First-principles data

Task: estimate the r2SCAN+rVV10 result for rock-salt HgTe (space group Fm-3m).
Answer: density 9.87 g/cm3, energy relative to competing phases 92 meV atom⁻¹, atomisation energy per atom 1.69 eV atom⁻¹ and DOS(EF) 0.60 per eV per atom
Measurements on HgTe (F-43m) find a density of 8.079 g/cm³ (single crystal, 290 K) and a cohesive energy of 1.64 eV per atom.

Task: estimate the r2SCAN+U result for K3V5O14 (space group P31m).
Answer: density 3.02 g/cm3 and energy relative to competing phases -12 meV atom⁻¹

Q: What does r2SCAN give for perovskite yttrium chromite?
A: The density is 5.75 g/cm3, the energy relative to competing phases is -58 meV atom⁻¹ and the atomisation energy per atom is 6.44 eV atom⁻¹.
In experiments on it, the density is 5780 kg/m³.

Task: estimate the r2SCAN result for NaNO2 (sodium nitrite) (space group No. 15).
Answer: density 2.21 g/cm3, energy relative to competing phases 30 meV atom⁻¹ and atomisation energy per atom 3.82 eV atom⁻¹
In experiments on NaNO2 (β, Imm2), the density is 2.168 g/cm³ (298 K).

Q: What does PBE give for Li2Rh3B2 (space group Pbam)?
A: The density is 7.31 g/cm3, the energy relative to competing phases is -100 meV atom⁻¹, the atomisation energy per atom is 5.20 eV atom⁻¹ and the DOS(EF) is 0.17 per eV per atom.

Q: What does r2SCAN give for Mn2LiGe (space group No. 225)?
A: The density is 5.63 g/cm3, the atomisation energy per atom is 3.15 eV atom⁻¹ and the DOS(EF) is 0.32 per eV per atom.

Q: What does r2SCAN+D4 give for AcBr3 (actinium bromide) (space group No. 148)?
A: The density is 4.47 g/cm3 and the energy relative to competing phases is 171 meV atom⁻¹.
In the lab, AcBr3 (P63/m) shows a density of 5.85 g/cm³ (298 K).

Task: estimate the r2SCAN+rVV10 result for TlLaHf2S6 (space group P21/m).
Answer: density 6.43 g/cm3, energy relative to competing phases 1 meV atom⁻¹ and atomisation energy per atom 5.66 eV atom⁻¹

Q: What does r2SCAN give for KBC4N4 (space group No. 88)?
A: The density is 1.47 g/cm3, the energy relative to competing phases is 403 meV atom⁻¹ and the atomisation energy per atom is 5.69 eV atom⁻¹.
As measured, KBC4N4 (I41/a) has a density of 1.479 g/cm³ (tetragonal, calculated from X-ray cell).

Task: estimate the r2SCAN result for NbNa7SiSe8 (space group No. 1).
Answer: density 3.33 g/cm3, energy relative to competing phases 15 meV atom⁻¹ and atomisation energy per atom 3.42 eV atom⁻¹

Task: estimate the r2SCAN+rVV10 result for MgV2Te3 (space group Cmc21).
Answer: density 5.92 g/cm3, energy relative to competing phases 29 meV atom⁻¹ and atomisation energy per atom 3.94 eV atom⁻¹

Q: What does r2SCAN give for AlGdGeH (space group No. 156)?
A: The density is 6.45 g/cm3, the energy relative to competing phases is 106 meV atom⁻¹, the atomisation energy per atom is 3.95 eV atom⁻¹ and the DOS(EF) is 0.44 per eV per atom.

Q: What does r2SCAN give for Sc2BC2 (space group No. 139)?
A: The density is 3.50 g/cm3, the energy relative to competing phases is -23 meV atom⁻¹, the atomisation energy per atom is 6.60 eV atom⁻¹ and the DOS(EF) is 0.35 per eV per atom.

Q: What does r2SCAN give for RuScMg2O6 (space group No. 1)?
A: The density is 4.49 g/cm3.

Q: What does r2SCAN give for BaAl2O7B2 (space group No. 5)?
A: The density is 3.09 g/cm3, the energy relative to competing phases is 41 meV atom⁻¹ and the atomisation energy per atom is 6.49 eV atom⁻¹.

Task: estimate the r2SCAN+U result for LiMnMo2O8 (space group P-1).
Answer: density 4.03 g/cm3 and energy relative to competing phases 19 meV atom⁻¹

Task: estimate the PBE result for CrTlS2 (space group No. 166).
Answer: density 6.35 g/cm3, energy relative to competing phases 39 meV atom⁻¹, atomisation energy per atom 3.63 eV atom⁻¹ and DOS(EF) 0.15 per eV per atom

Q: What does r2SCAN+rVV10 give for KOH·2H2O (space group No. 105)?
A: The density is 2.00 g/cm3, the energy relative to competing phases is 36 meV atom⁻¹ and the atomisation energy per atom is 3.57 eV atom⁻¹.

Task: estimate the r2SCAN result for ReNbLa2N6 (space group No. 146).
Answer: density 8.09 g/cm3 and atomisation energy per atom 6.22 eV atom⁻¹

Q: What does r2SCAN+U give for MnZnSi2O6 (space group No. 15)?
A: The density is 3.92 g/cm3 and the energy relative to competing phases is 9 meV atom⁻¹.

Task: estimate the r2SCAN result for SnMnNa2Se4 (space group No. 82).
Answer: density 3.81 g/cm3, energy relative to competing phases 0 meV atom⁻¹ and atomisation energy per atom 3.28 eV atom⁻¹

Task: estimate the r2SCAN result for IrO2H (space group No. 160).
Answer: density 9.84 g/cm3, energy relative to competing phases 151 meV atom⁻¹ and atomisation energy per atom 4.56 eV atom⁻¹

Task: estimate the r2SCAN result for Tl2Au3Na2 (space group No. 191).
Answer: density 10.75 g/cm3, energy relative to competing phases 68 meV atom⁻¹, atomisation energy per atom 2.58 eV atom⁻¹ and DOS(EF) 0.40 per eV per atom

Task: estimate the r2SCAN+U result for AlCoO3 (space group No. 161) (NM calculation).
Answer: density 5.23 g/cm3

Task: estimate the r2SCAN+U result for brannerite-type cobalt metavanadate.
Answer: density 4.24 g/cm3 and energy relative to competing phases -13 meV atom⁻¹

Q: What does vdW-DF-cx give for CaAgTeF (space group No. 129)?
A: The density is 6.04 g/cm3 and the energy relative to competing phases is 29 meV atom⁻¹.

Task: estimate the r2SCAN+D4 result for GaSe3S3Cl3 (space group No. 12).
Answer: density 2.83 g/cm3

Task: estimate the r2SCAN result for cubic antiperovskite InMn3N.
Answer: density 7.10 g/cm3, energy relative to competing phases -21 meV atom⁻¹, atomisation energy per atom 3.71 eV atom⁻¹ and DOS(EF) 0.52 per eV per atom

Q: What does r2SCAN give for LiLa2IrO6 (space group P21/c)?
A: The density is 7.72 g/cm3, the energy relative to competing phases is -42 meV atom⁻¹ and the atomisation energy per atom is 5.94 eV atom⁻¹.

Task: estimate the r2SCAN result for CuAs2Cl (space group C2/m).
Answer: density 4.56 g/cm3, energy relative to competing phases 6 meV atom⁻¹ and atomisation energy per atom 3.06 eV atom⁻¹

Task: estimate the r2SCAN+U result for Ra2BiFeO6 (space group Fm-3m).
Answer: density 9.20 g/cm3 and energy relative to competing phases -8 meV atom⁻¹

Q: What does r2SCAN give for TlLi3F6 (space group No. 146)?
A: The density is 5.21 g/cm3, the energy relative to competing phases is 39 meV atom⁻¹ and the atomisation energy per atom is 3.90 eV atom⁻¹.